First-principles data

formula	space group	case	method	remark	result
β-Si3N4	P63/m	Ge on N's site, on the N site with 3 Si neighbours at a mean 1.73 Å, net spin 1 μB at charge +2 and 0 μB at charge +1	HISS	one charge is never the lowest (negative U); such values missed their lab check	E<sub>em</sub> for electron capture at q = +2 (vertical, if radiative) 5.00 eV; vertical photoionisation energy for hole release from charge state +2 1.62 eV
reaction Si2H6* → 2 SiH3* on Si-terminated tetragonal MoSi2(112) precovered with 12.1 O per nm²	-	lateral cell area: 1.24 nm²	RPBE//rev-vdW-DF2	the layer has a lower arrangement that the search missed; the surface itself rearranges; the layer rearranges into a lower form than its reference; may include a further rebuilding of the surface; only an estimate, as no saddle converged	transition-state energy relative to the gas-phase reactant 2.82 eV
monoclinic HfO2	P21/c	Mg on Hf's site next to interstitial H, charge 0, spin 1/2, about C1 symmetry, nucleus: O with 1 Mg at 2.13 Å and 3 Hf at 2.14 to 2.22 Å, 2.6 Å from the atom with the most spin	HSE	this charge is never the stable one	isotropic hyperfine interaction with the oxygen-17 nucleus -4.79 MHz; ¹⁷O axial hyperfine parameter b with A∥ = a + 2b -5.00 MHz; e²qQ/h for ¹⁷O 0.79 MHz; quadrupolar asymmetry parameter η<sub>Q</sub> 0.78; ∫(ρ↑ − ρ↓) dV over the atom's Voronoi cell 0.027 electrons; s-projected spin magnetization within the atom's PAW sphere 0.001 electrons
clean Ru(0001) slab versus a β-Si<sub>3</sub>N<sub>4</sub>(0001) slab with mixed termination (6.0 OH + 6.0 NH per nm²)	-	initial uptake of bis(ethylcyclopentadienyl)ruthenium with no inhibitor, precursor pressure of 10 Pa	transition-state theory on optB88-vdW//r2SCAN+rVV10 (no better than guessing on published processes)	r2SCAN+rVV10 missed its lab check on sticking probabilities; first steps on ideal surfaces, not a film's selectivity; the slab has a lower form; this approach missed its lab check on selectivity; uptake on Ru(0001) may be too high	decimal log of the ratio of uptake rates on Ru(0001) and on OH-terminated Si<sub>3</sub>N<sub>4</sub> at 150 °C 19.1; decimal log of the ratio of uptake rates on Ru(0001) and on OH-terminated Si<sub>3</sub>N<sub>4</sub> at 250 °C 15.2; decimal log of the ratio of uptake rates on Ru(0001) and on OH-terminated Si<sub>3</sub>N<sub>4</sub> at 350 °C 12.5
α-quartz SiO2	P3221	Mg on Si's site next to P on Si's site, charge -1	r²SCAN	such values missed their lab check	initial-state Si 2p BE shift vs. pristine bulk (one atom, 4.1 Å from defect center) -1.89 eV; initial-state O 1s BE shift vs. pristine bulk (one atom, 4.5 Å from defect center) -1.14 eV; initial-state Si 2p BE shift vs. pristine bulk (one atom, 4.5 Å from defect center) -0.04 eV
H2 adsorbed on Ru(10-15)	-	-	rev-vdW-DF2	-	change in zero-point vibrational energy (ZPVE) upon adsorption 0.07 eV; Bader charge on the adsorbate (net) -0.07 e; work function change upon adsorption at one adsorbate per 1.35 nm² -0.07 eV; largest harmonic frequency of the adsorbed species 2384 cm^-1
one W atom on free-standing pristine graphene, at 4% biaxial tension	-	-	RPBE on r2SCAN+rVV10 geometries	the same calculation in r2SCAN+rVV10 missed its lab check	binding energy at the most stable site, relative to the free atom (positive = bound) 0.30 eV; saddle-point energy for passing through, measured from the free-atom limit 3.48 eV
β-Ga2O3	C2/m	Al on Ga's site next to interstitial H, charge +1, at a 6-fold site of Ga, Cs symmetry, local vibrational mode: the highest of 2, mainly a stretch of O-H	r²SCAN	-	kinetic energy distribution (KED) fraction for the H atom in the defect 0.94; fraction of the mode's kinetic energy on one O atom 0.97 Å from the defect H atom 0.06
amorphous InGaZnO4	-	Ga atom (bonded to 4 O at 1.82 to 1.85 Å), defect-free, quenched sample 6	r2SCAN with semicore states	such values missed their lab check; a learned potential made the glass	⁷¹Ga quadrupolar coupling constant C_Q 9.8 MHz
gas-phase reaction Al(C2H5)2(hfac) → AlH(C2H5)(hfac) + C2H4	-	hfac: hexafluoroacetylacetonate	rev-vdW-DF2//PBE0-D3(BJ)	not checked against measurements	reaction enthalpy Δ<sub>r</sub>H at T = 298 K 117.1 kJ/mol
an O vacancy holding one H in amorphous In-Ga-Zn oxide (In:Ga:Zn = 4:1:1)	-	charge +1, with H bonded to In at 1.93 Å, In at 2.08 Å, and 2.81 Å from the nearest O	r²SCAN	a learned potential made the glass; this method's wavenumbers just missed their lab check	highest hydrogen mode frequency, harmonic 1250 cm^-1; net Bader charge of H -0.48 e
the gas-phase dissociative electron attachment e⁻ + YI3 → YI2⁻ + I	-	-	r2SCAN-D4//ωB97X-D3(BJ)	not checked against measurements	thermodynamic threshold energy at 0 K 2.52 eV
gas-phase dissociative ionization e⁻ + PO(OMe) → P(OMe)⁺ + O + 2 e⁻	-	-	ωB97M-V//ωB97X-D3(BJ)	not checked against measurements	thermodynamic threshold energy at 0 K 15.03 eV
a free-standing (100) film of 8 cation layers cut from tetragonal (P42/nmc) ZrO2	-	indexed on a 3.6 × 3.6 × 5.2 Å cell, with 3 × (O replaced by NH) on each face per 37 Å² cell	r2SCAN+rVV10	not checked against measurements; it may have no barrier to the lower form; sensitive to the arrangement of H; only metastable	average bond length in cation layer 1 from the surface with the higher vacuum level 2.156 Å; average bond length in cation layer 2 from the surface with the higher vacuum level 2.160 Å; average bond length in cation layer 3 from the surface with the higher vacuum level 2.188 Å; average bond length in cation layer 4 from the surface with the higher vacuum level 2.175 Å; average bond length in cation layer 5 from the surface with the higher vacuum level 2.167 Å; average bond length in cation layer 6 from the surface with the higher vacuum level 2.195 Å
rhombohedral LaAlO3	R-3c	Sn on La's site	r2SCAN with HSE06 band edges	this method missed its lab check on levels	no-phonon line energy for electron trapping by the defect in charge state +1 2.73 eV; d<sub>FC</sub> (electron capture, initial charge state +1) 1.62 eV; average phonon energy for electron capture in charge state +1 57 meV; Huang–Rhys factor (lower bound) for electron capture in the +1 charge state 28.6; classical electron capture barrier for charge state +1 0.19 eV; emission FWHM at 300 K for electron capture in charge state +1 0.80 eV
bare Mo(110) surface	-	reaction EtSH → C2H5S* + H* (EtSH = ethanethiol), in-plane cell area 1.12 nm², pressure of the gas 10 Pa	transition-state theory on rev-vdW-DF2//r2SCAN+rVV10	this method missed its lab check on sticking probabilities; an upper limit; no saddle was found	log10 of the fraction of impinging molecules that react at 250 °C 0.0
Zr adatom on Al-terminated D023 Al3Zr(103)	-	non-reconstructed surface, lowest-γ termination	GGA-PBEsol	the same calculation in r2SCAN missed its lab check on pure metals' adatoms; its lowest form is Zr on Al's site plus Al adatom; a lower path may exist; a lower form of the defect may exist; uses lower magnetic states in which it wasn't relaxed; this ideal face wouldn't be stable in equilibrium	migration barrier across [010] 1.98 eV; activation energy for diffusion perpendicular to [010] (formation + migration), stoichiometric crystal at 300 °C 3.02 eV; TS energy across [010] relative to the unreconstructed defect 1.83 eV
clean TiN(100)	-	reaction C4H9S* → C4H9* + S* at a full inhibitor layer of butanethiol (bound by BuSH → C4H9S* + ½ H2; 5.6 per nm²), slab cell with a surface area of 1.78 nm²	rev-vdW-DF2//r2SCAN+rVV10	r2SCAN+rVV10 missed its lab check on layers' densities and losses; the products may lie far above their lowest places	energy change of reaction, with the products still adsorbed 2.29 eV
clean (001) surface of C54-type TiSi<sub>2</sub>	-	reaction MoO2Cl2 → MoO2Cl* + Cl* at a full inhibitor layer of aniline (bound by aniline → C6H6N* + H*; 4.5 per nm²), in-plane cell area 1.57 nm², pressure of the gas 10 Pa	transition-state theory on r2SCAN+rVV10	not checked against measurements; from a constrained structure, not a true saddle; other bonds change too; the product can fall back, so it assumes a further step that takes 1 s; the slab has a lower form; the top may be a constrained point on the way into the layer; with estimated vibrations	log10 of the site-normalized net reaction rate in s⁻¹ at 250 °C, with competing channels neglected -5.2; log10 of the site-normalized net reaction rate in s⁻¹ at 400 °C, with competing channels neglected -7.0; log10 of the site-normalized net reaction rate in s⁻¹ at 550 °C, with competing channels neglected -8.3
Sc<sub>5</sub>Rh<sub>2</sub>In<sub>4</sub>	Pbam	structure optimized with r2SCAN, axes chosen so that b > a > c	r2SCAN + Boltzmann transport with a constant mean free path	this method missed its lab check; a component's sign depends on the scattering that is assumed; the bands' parts of the mean Hall coefficient nearly cancel, so unequal scattering could change even its sign; so anisotropic that a polycrystal's value can lie far from the mean	initial slope dρ_H/dB of the ordinary Hall resistivity for B ∥ a at 295 K (negative if electron-like) 0.704 ×10⁻¹⁰ m³/C; ordinary R<sub>H</sub> at 295 K (H ∥ b, low-field limit, negative if electron-like) 0.999 ×10⁻¹⁰ m³/C; low-field ordinary R<sub>H</sub> (295 K, H ∥ c) -4.93 ×10⁻¹⁰ m³/C; directionally averaged low-field Hall coefficient R<sub>0</sub> at T = 295 K -1.07 ×10⁻¹⁰ m³/C
gaseous Os(OH)2	-	name: dihydroxoosmium	PBE0-D3(BJ)//ωB97X-D3(BJ)	not checked against measurements	first VDE of the corresponding monoanion 2.03 eV
In2O3 (Ia-3) with Cl on 4.17% of the O sites (1.9×10²¹ cm⁻³)	-	periodic array of neutral dopants, at the undoped r2SCAN lattice, no spin-orbit coupling	TASK on r2SCAN geometries	not checked against measurements	E<sub>F</sub> − E<sub>C</sub> (undoped host with the same number of electrons in jellium) 1.611 eV
Si0.5Ge0.5(100)-(2×1), with one Cl on each dimer atom	-	etch step (*Si)SiCl3 → *SiCl + SiCl2(g) (SiCl2 leaving; once the site has reacted with 2 Cl2), 1.22 nm² cell	ωB97M-V//r2SCAN+rVV10	r2SCAN+rVV10 missed its lab check on barriers; includes the strain of a crowded layer; one random arrangement of the alloy	energy barrier 0.90 eV; reverse activation energy from the adsorbed products 0.42 eV
tin-doped β-Ga<sub>2</sub>O<sub>3</sub> (C2/m) at a doping level of 6.3×10²⁰ cm⁻³ (1.67% of the gallium sites)	-	ordered neutral dopants, site CN = 6 (O neighbors), undoped-host lattice (r2SCAN), site sym. m, w/o SOC	TASK on r2SCAN geometries	the same calculation in HSE06 missed its lab check	calculated carrier-induced bandgap shift at matched electron density (undoped host, uniform neutralising background) -0.024 eV; upward shift of the absorption onset energy (pristine host, same electron density, uniform neutralising background) 0.761 eV; optical mass of the pristine host at the same free-electron density with compensating jellium 0.405 m_e; Drude plasma frequency of the pristine host with the same electron concentration and a uniform compensating background 1.47 eV
trigonal Te	P3121	interstitial Cr	HSE	a lower state may be missing; a further charge may be stable; a charge may not be stable; this method missed its lab check	highest stable charge state 2 e
ZnF<sub>2</sub>* → ZnF* + F* on W(110)	-	-	RPBE//rev-vdW-DF2	an adsorbate has partly split; no saddle, as the path falls straight to the products	energy barrier of the proposed pathway from the adsorbed reactant 0.16 eV
dissociative electron capture by gaseous HfH<sub>2</sub>Cl to give HfHCl + H⁻	-	-	ωB97M-V//ωB97X-D3(BJ)	not checked against measurements; spin-contaminated	thermodynamic threshold energy at 0 K 2.33 eV
gas-phase ligand exchange between SiH<sub>2</sub>Cl<sub>2</sub> and Al(CH<sub>3</sub>)<sub>3</sub> to form SiHCl<sub>2</sub>CH<sub>3</sub> and AlH(CH<sub>3</sub>)<sub>2</sub>	-	-	transition-state theory with Eckart tunneling on ωB97M-V//ωB97X-D3(BJ)	not checked against measurements	log10 of the ratio of reaction rate to collision rate at 100 °C in the high-pressure limit -15.5; log10 of the ratio of reaction rate to collision rate at 200 °C in the high-pressure limit -13.5; log10 of the ratio of reaction rate to collision rate at 300 °C in the high-pressure limit -12.1; log10 of the ratio of reaction rate to collision rate at 400 °C in the high-pressure limit -11.2
amorphous indium gallium zinc oxide with an atomic ratio of In:Ga:Zn = 3:1:2	-	O atom (neighbours Zn at 1.95 Å (which has 4 O), In at 2.06 Å (6 O), In at 2.08 Å (5 O)), undefected host, quenched structure no. 7	r2SCAN ΔSCF	not checked against measurements; a learned potential made the glass	O 1s core-level binding energy shift relative to the O average in the defect-free film -0.37 eV
O vacancy in the vicinity of the a-InGaZnO<sub>4</sub>/a-SiO<sub>2</sub> interface (model no. 2)	-	3.2 Å into the amorphous InGaZnO4 from interface 1, total charge +1, reaction: H in the O vacancy → the vacancy + H on a nearby anion	r2SCAN + transition-state theory with a kT/h prefactor	one path at one site in one model; not checked against measurements	log10 of the zero-point-energy-corrected forward reaction frequency in Hz (s⁻¹) at 125 °C -3.8; log10 of the zero-point-energy-corrected forward reaction frequency in Hz (s⁻¹) at 400 °C 3.3; log10(k<sub>rev</sub>/s⁻¹) with zero-point energy correction at 125 °C 9.0; log10(k<sub>rev</sub>/s⁻¹) with zero-point energy correction at 400 °C 10.8
aqueous [Cu(CN)(H2O)4]⁺	-	square pyramidal, doublet, ligand bound by 1 C; ligand, in any protonation state: cyanide	ωB97M-V/SMD//B3LYP-D4 with no outer waters	-	ligand C–Cu Wiberg bond order 0.45; minimum Cu–water Wiberg bond order 0.06; highest Wiberg bond index (WBI) between Cu and a coordinated water molecule 0.17
gas-phase dissociation GaEtCl⁺ → GaEt⁺ + Cl	-	-	ωB97M-V//ωB97X-D3(BJ)	not checked against measurements	dissociation energy (T = 0 K) 3.52 eV